Task: estimate the r2SCAN meta-GGA result for Ti3AlC2 (P63/mmc).
Answer: minimum over directions of the r2SCAN phonon-limited resistivity ρ at 300 K 12.36 μΩ·cm

Q: What does r2SCAN meta-GGA give for thiospinel Co2S4Zn?
A: The volume per atom is 16 Å³/atom.

Task: estimate the anisotropic Eliashberg theory in r2SCAN result for SbTb5Te5 (C2/m).
Answer: superconducting transition temperature from anisotropic Eliashberg theory with the r2SCAN functional 0.0 K

Q: What does r2SCAN+rVV10 give for Ho2O2S (P-3m1)?
A: The volume per atom is 16 Å³/atom.